First-principles data

With r²SCAN, we obtain for Ti<sub>4</sub>W<sub>2</sub>Ga<sub>3</sub>C<sub>3</sub> (No. 15) a density of states at the Fermi level with spin-orbit coupling of 0.31 per eV per atom.

Calculations on Y3AuIn3 (C2/m) with r²SCAN yield a density of states at the Fermi level with spin-orbit coupling of 0.47 per eV per atom.

Calculations on ThRuSi3 (I4mm) with r²SCAN yield a density of states at the Fermi level with spin-orbit coupling of 0.32 per eV per atom.

With r²SCAN, we obtain for InNb<sub>6</sub>Te<sub>8</sub> (No. 174) a density of states at the Fermi level with spin-orbit coupling of 0.36 per eV per atom.

Calculations on TaW7 (P4/mmm) with r²SCAN yield a density of states at the Fermi level with spin-orbit coupling of 0.31 per eV per atom and a SOC-corrected cohesive energy of 7.65 eV atom⁻¹.

Calculations on U2Pt2In (P4/mbm) with r²SCAN yield a density of states at the Fermi level with spin-orbit coupling of 1.09 per eV per atom.

With r²SCAN, we obtain for Ca<sub>5</sub>PtAu<sub>4</sub> (No. 123) a density of states at the Fermi level with spin-orbit coupling of 0.49 per eV per atom.

With r²SCAN, we obtain for Ti<sub>6</sub>SnSb (No. 38) a density of states at the Fermi level with spin-orbit coupling of 0.55 per eV per atom.

Calculations on Ag<sub>4</sub>CuTe<sub>3</sub>Se<sub>8</sub> (No. 12) with r²SCAN yield a density of states at the Fermi level with spin-orbit coupling of 0.51 per eV per atom.

Calculations on HfWGa (No. 59) with r²SCAN yield a density of states at the Fermi level with spin-orbit coupling of 0.40 per eV per atom.

Calculations on VW3Mo4 (Pmmm) with r²SCAN yield a density of states at the Fermi level with spin-orbit coupling of 0.45 per eV per atom.

With r²SCAN, we obtain for VMo<sub>2</sub>Ir<sub>3</sub> (No. 47) a density of states at the Fermi level with spin-orbit coupling of 0.71 per eV per atom.

Calculations on ordered Hf<sub>0.5</sub>Zr<sub>1.5</sub>PbC (No. 156) with r²SCAN yield a density of states at the Fermi level with spin-orbit coupling of 0.40 per eV per atom.

Calculations on Hf<sub>2</sub>Rh<sub>5</sub>Sn (No. 55) with r²SCAN yield a density of states at the Fermi level with spin-orbit coupling of 0.43 per eV per atom.

With r²SCAN, we obtain for Sc<sub>3</sub>Ag<sub>4</sub>Sn<sub>4</sub> (No. 71) a density of states at the Fermi level with spin-orbit coupling of 0.26 per eV per atom.

With r²SCAN, we obtain for FeCoIr<sub>2</sub> (No. 139) a density of states at the Fermi level with spin-orbit coupling of 0.92 per eV per atom and a SOC-corrected cohesive energy of 5.55 eV atom⁻¹.